Computed values

Within r²SCAN, Na4OIBr (I4mm) is found to have a cell volume per atom of 23.0 Å3/atom.